Calculated properties

r²SCAN+rVV10 predicts that Al substituting for Cd (next to 2 S, 1 Se and 1 Te) in Cd6S4SeTe in P1 (1 in 12) has a substitutional energy of 0.35 eV.

GGA-PBEsol gives Sc-site Mg (Mg_Sc) (next to 6 Cl) in Sc7BCl12 in #148 (1 out of 14) a substitutional energy of 0.30 eV.

PET-OMat-S (machine-learned potential) gives Rh-site W (W_Rh) (12-fold site) in Rh2Al5 in #194 (1 out of 8) a substitutional energy of 2.65 eV.

HSE predicts that Pd-site Au (Au_Pd) in BaPd3Ga2 in #191 (1 out of 18) has a substitutional energy of 0.99 eV.

GGA-PBEsol predicts that Ti-site Sn (Sn_Ti) in Ti3Zn3N in #227 (1 out of 12) has a substitutional energy of 2.74 eV.

r²SCAN gives Mg-site Ca (Ca_Mg) (next to 10 Mg and 2 Ni) in Mg5Ni in #189 (1 out of 30) a substitutional energy of 0.60 eV.

r²SCAN-L predicts that Mo-site Bi (Bi_Mo) in MAX-phase Mo2GaC (1 out of 16) (remark: doubtful: it includes the strain energy of another functional's geometry) has a substitutional energy of 4.22 eV.

GGA-PBEsol predicts that Ca substituting for Mg in MgZn3Ga2 in Immm (1 in 6) has a substitutional energy of -1.02 eV.

TM predicts that In-site Ge (Ge_In) in ZnIn2 in #225 (1 out of 16) (remark: doubtful: it includes the strain energy of another functional's geometry) has a substitutional energy of 0.34 eV.

LDA gives Ti substituting for Hf (next to 4 Se and 2 Te) in Hf3ZrSe5Te3 in P1 (1 in 6) (remark: doubtful: it includes the strain energy of another functional's geometry) a substitutional energy of 0.54 eV.

BEEF-vdW gives Si-site Sn (Sn_Si) in MgLaPdSi2 in #119 (1 out of 10) (remark: doubtful: it includes the strain energy of another functional's geometry) a substitutional energy of 0.52 eV.

HSE gives Sr-site Zr (Zr_Sr) in SrPd4Ag in #216 (1 out of 4) a substitutional energy of -0.33 eV.

r²SCAN+rVV10 gives Mo-site La (La_Mo) in 2H-molybdenum ditelluride (1 out of 8) a substitutional energy of 0.21 eV.

GGA-PBEsol gives N-site O (O_N) (next to 4 Sc and 2 Y) in YSc6InN8 in #12 (1 out of 16) a substitutional energy of -3.16 eV.

PET-OMat-S (machine-learned potential) predicts that P substituting for Ge (site 6 of 6) in SnSi6CGe6 in Cm (1 in 18) has a substitutional energy of -0.44 eV.

GGA-PBEsol gives Ba-site Rb (Rb_Ba) in Ba2NbIrO6 in #225 (1 out of 6) (remark: doubtful: two programs disagree under PBEsol) a substitutional energy of 2.99 eV.

optB88-vdW predicts that Sn substituting for Pt in PtSi2 in Pnnm (1 in 8) (remark: doubtful: it includes the strain energy of another functional's geometry) has a substitutional energy of 2.30 eV.

r²SCAN predicts that Zr-site Y (Y_Zr) (12-fold site) in Zr5Te4 in #87 (1 out of 15) has a substitutional energy of 0.48 eV.

r²SCAN+rVV10 predicts that Ni substituting for In in YInO3 in P63cm (1 in 6) has a substitutional energy of 2.92 eV.

GGA-PBEsol gives Cu-site Zn (Zn_Cu) in Cu2Cr3SbS8 in #166 (1 out of 4) a substitutional energy of -0.75 eV.

r²SCAN gives Cd substituting for Al in Cu2GaAlSe4 in I-42m (1 in 5) a substitutional energy of 1.04 eV.

LDA gives As-site Si (Si_As) in InGa5P4As2 in #21 (1 out of 4) (remark: doubtful: it includes the strain energy of another functional's geometry) a substitutional energy of 1.37 eV.

HSE predicts that Sb-site Te (Te_Sb) in FrPbSb in #12 (1 out of 12) (remark: doubtful: it includes the strain energy of another functional's geometry) has a substitutional energy of -0.63 eV.

r²SCAN+rVV10 predicts that P substituting for Sb (site 2 of 3) in hexagonal Sb2Te in P-3m1 (1 in 24) has a substitutional energy of 0.84 eV.

r²SCAN predicts that Ni-site As (As_Ni) in delta-Al3Ni2 (1 out of 18) has a substitutional energy of 2.33 eV.

PET-OMat-S (machine-learned potential) gives Hf-site Nb (Nb_Hf) (site 2 of 2) in Hf2Zr2WC5 in #160 (1 out of 6) (remark: doubtful: the cells may differ in a second way, such as a distortion that only some of them made, so their differences needn't come from the stated change) a substitutional energy of 0.78 eV.

MACE-MPA-0 (machine-learned potential) gives In-site Tl (Tl_In) in Ir3InB in #166 (1 out of 7) a substitutional energy of 1.62 eV.

MACE-MPA-0 (machine-learned potential) predicts that Ti-site Cu (Cu_Ti) in β-Ti3Au in #223 (1 out of 24) has a substitutional energy of 0.84 eV.

PET-MAD-S 1.6 (machine-learned potential) predicts that B-site Ga (Ga_B) in YB in #166 (1 out of 14) has a substitutional energy of 0.70 eV.

r²SCAN+rVV10 predicts that Ge-site Al (Al_Ge) in Sr3Ga3Ge2TaO14 in #150 (1 out of 4) has a substitutional energy of -0.54 eV.

GGA-PBEsol predicts that Ag substituting for Rh in BaRh2In9 in P6/mmm (1 in 4) has a substitutional energy of 1.87 eV.

PET-OMat-S (machine-learned potential) gives Mo-site Nb (Nb_Mo) (site 2 of 2) in Mo2Ru3Co3 in #187 (1 out of 6) a substitutional energy of -0.25 eV.